First-principles data

- In4NPAs2 in Amm2, No. 38: PBEsol lowest zone-centre optic mode frequency (negative when imaginary) 43.09 cm^-1